| formula | case | functional | remark | distance between Cd and the closest atom [Å] |
|---|---|---|---|---|
| interstitial Cd atom in amorphous hydrogenated silicon nitride, a-SiN:H, containing 20 at.% H | total cell charge +2, mean over cells of the lowest-energy site | r2SCAN meta-GGA | this method missed its lab check; the glass is a bond-switching model | 2.27 |